First-principles data

Formula & System & Functional & Remark & Result \\
\hline
reaction Sc(Me-amd)Cp2* → Sc(cyclo[CCHCHCHCH])(Me-amd)(Cp)* + H* on Al/Sc-terminated Al3Sc(111) precovered with 10.3 Sc per nm² & 2.03 nm² cell, Me-amd: N,N'-dimethylacetamidinate & rev-vdW-DF2 & this method missed its lab check on clean surfaces' barriers; the program warned about an electronic state; an adsorbate's ring lies on the surface, and has nearly left its metal; an adsorbed state may be short-lived; it may split as it lands; the barrier may be far too high, as the path may not begin at the reactant's lowest pose; the surface itself rearranges; the barrier may be far too high, as the top wasn't joined to the reactant; no saddle, as the path falls straight to the products & E_a along the proposed path (from the adsorbed reactant) 0.37 eV \\
monoclinic Ga2O3 & Li–Zr complex (LiGa–ZrGa), charge 0, spin 1/2, on the Ga site with 4 O at a mean 1.84 Å and the Ga site with 6 O at a mean 2.00 Å, about C1 symmetry, nucleus: Zr with 6 O at 1.92 to 2.29 Å, part of the defect, 4.48 Å from the atom with the most spin & DFT-HSE06 & the isotropic part is numerically unsure by about 3 MHz; the isotropic part lacks core polarization & ⁹¹Zr Fermi contact term A_iso -0.42 MHz \\
amorphous In-Ga-Zn oxide (In:Ga:Zn = 5:1:6) & Zn atom (bonded to 4 O at 1.92 to 2.12 Å), defect-free, quenched sample 6 & r2SCAN with semicore states & such values missed their lab check; a learned potential made the glass & zinc-67 quadrupolar coupling C_Q 43.4 MHz \\
aqueous cleavage of the Si-Ge bond of SiH2-Ge on an edge of a ten-atom cage cut from silicon and capped with H, as on a (100) face, with Si elsewhere (a cluster model of SiGe) by HF & with 3 extra explicit water molecules and 1 M etchant, via an associative route & ωB97M-V/C-PCM//B3LYP-D4 & this method missed its lab check; the change with temperature is unreliable; rough, as its top isn't a saddle; ωB97M-V's barriers for Ge and SiGe are far above those from measured etch rates & log10 of the per-bond transition state theory rate in s⁻¹ at 80 °C in 1 M etchant -5.2 \\
elementary step Si(CH3)2* → SiCH3* + CH3* over Al/Cu-terminated η2-CuAl(001) with lattice axes ordered b < c < a & - & rev-vdW-DF2 & not checked against measurements & reaction energy with each species adsorbed separately -0.33 eV \\
silicon-rich hydrogenated amorphous silicon nitride (SiN:H) with 13% H (modelled as Si52N56H16) & reaction Si-N + HCl → Si-Cl + H-N of one molecule with one Si-N bond, at one 1.75 Å bond picked as typical, with the attacked Si bonded to 1 H and 3 N, and the leaving N to 3 Si at angles of 108° and 133° to the bond & r2SCAN+rVV10 & not checked against measurements; the glass is a bond-switching model & relative energy ΔE of the reactant complex (free gas + empty glass = 0) 1.16 eV \\
amorphous indium-gallium oxide (2:1 In:Ga) & In atom (bonded to 6 O; 3.58 Å from the defect) at interstitial H (charge -1; as H on metal; nearest metals In at 1.8 Å, In at 2.0 Å, In at 2.1 Å, Ga at 3.2 Å and In at 3.5 Å) & DFT-r2SCAN & such values missed their lab check, which had only other elements; a learned potential made the glass; usually not the lowest form at this charge & quadrupole coupling constant C_Q of ¹¹⁵In 273 MHz; EFG asymmetry parameter η 0.69 \\
α-Al2O3 (0001) (hydroxylated, bridging OH: 15.3 nm⁻²) & O atom (in C4H10AlO4; bonded to 2 O) of the adsorbed product of the step O-AlMe(OiPr)* + O3 → O-Al(OiPr)(OOOMe)* (earlier: AlMe2(OiPr) monomer binds at O-H and loses Me as CH4), adsorption density 0.73 nm⁻² & PBEsol ΔSCF on r2SCAN+rVV10 geometries & its lab check passed, but had no case like this; the product may have lower forms; less sure, as electrons probably drifted into a level that the hole pulls down & O 1s BE (vs. E_vac of the adsorbate-free surface, one-point calibration to experiment) 538.73 eV; O 1s CLS relative to the substrate component 4.39 eV \\
CHCHCCHCCH* + O* -> CHCHCCHCC* + OH* on Ir (100) & - & r2SCAN+rVV10//rev-vdW-DF2 & the same calculation in rev-vdW-DF2 missed its lab check & activation barrier from reactants adsorbed at infinite separation 1.10 eV \\
amorphous InGaZnO4 with 6.9 OH per nm² & band of the antisymmetric C-H stretch of CH3 bonded to Al (2 modes per cell) at the reacting site after the step O-H* + O-AlMe2* → (O)2AlMe* + CH4 (earlier: AlMe3 monomer binds at O-H and loses Me as CH4), 1.2 nm² cell & r2SCAN+rVV10 & not checked against measurements; one small patch, and a learned potential made the glass; noisy force constants; the product may have lower forms & IR intensity per cell with the field normal to the surface 3.6 km/mol \\
gas-phase reaction Ru(cyclo[CHCHCHCHN])(EtCp) + Si(OH)3(Si(OH)3) → Ru(Si(OH)3)(EtCp) + Si(OH)3(cyclo[NCHCHCHCH]) & second reactant: a molecular model of an oxygen vacancy, which is an Si-Si bond; surface modeled: silica & transition-state theory with Eckart tunneling on PW6B95-D3(BJ)//ωB97X-D3(BJ) & not checked against measurements; in ωB97M-V at 300 °C it's limited by the products' separation, so only an upper bound; the new group bends back onto the metal, which a surface may not allow; another of the model's groups binds in the highest saddle, which may lie too low & log₁₀[k_∞(100 °C)/(cm³ molec⁻¹ s⁻¹)] -28.5; log₁₀[k_∞(200 °C)/(cm³ molec⁻¹ s⁻¹)] -24.3; log₁₀[k_∞(300 °C)/(cm³ molec⁻¹ s⁻¹)] -21.6; log₁₀[k_∞(400 °C)/(cm³ molec⁻¹ s⁻¹)] -20.5 \\
amorphous indium-zinc oxide (1:1 In:Zn) & O atom (bonded to 3 In and 1 Zn; 3.18 Å from the defect) at interstitial H (charge +1; as a hydroxyl; nearest metals Zn at 2.5 Å, Zn at 2.6 Å, Zn at 2.6 Å, In at 2.6 Å and In at 2.8 Å) & DFT-r2SCAN & not checked against measurements; a learned potential made the glass; without the cell's charged background, about 0.2 eV higher per unit of positive charge; with the core hole its sign may differ & initial-state O 1s core-level binding energy shift relative to the O average in the defect-free film 0.30 eV; initial-state chemical shift of the O 1s XPS binding energy from the same atom's defect-free value -0.05 eV \\
gallium dangling bond back-bonded to three nitrogen atoms near the interface of SiO2 on polar Al0.25Ga0.75N faces & 0.6 Å into the Al0.25Ga0.75N from interface 1, the metal face, (0001), of Al0.25Ga0.75N against SiO2, total charge 0, reaction: among the atoms of Ga-H + HF, a step that breaks Ga-H and O-H and forms Al-F, Ga-O, Ga-O and H-H & RPBE & one path at one site in one model; a more direct path may be much lower; may include a change elsewhere in the stack; more than one step, with one saddle converged; not checked against measurements & barrier for the forward reaction 0.84 eV; activation energy for the reverse reaction, E_a,r 0.50 eV \\
the reaction CH3OH* → CH2OH* + H* on Mo(321) precovered with 10.8 F per nm² & 1.11 nm² cell & r2SCAN+rVV10//rev-vdW-DF2 & the same calculation in rev-vdW-DF2 missed its lab check on clean surfaces' barriers & energy barrier for the surface reaction from the adsorbed initial state 1.03 eV; E_a,rev (from separately adsorbed products) 0.44 eV; E_TS relative to the gas-phase reactant 0.30 eV; ΔΔE_TS (covered − clean, each vs. gas phase) 0.81 eV \\
pristine Cu(111) & O atom (bonded to C and Ti, and to Cu of the surface; one of 3 alike) of intact adsorbed Ti(OiPr)4, adsorption density 0.67 nm⁻² & r2SCAN on r2SCAN+rVV10 geometries & - & ground-state QTAIM charge of O -1.16 e; QTAIM charge of O in the presence of the core hole, including the hole's charge -0.73 e; adsorbate Bader electron gain in the core-hole state (overstates charge transfer) 0.51 \\
Ca on Ga's site with added H near the interface of Al2O3 on GaN(0001) & 3.3 Å deep in GaN, interface 1, Ga-face (0001) GaN/Al2O3 & DFT-HSE06 & one site in one model; a metastable level; involves a charge at which the stack's own anions bond to each other; this method missed its lab check & (+2/+1) charge transition level above the VBM of GaN 0.54 eV \\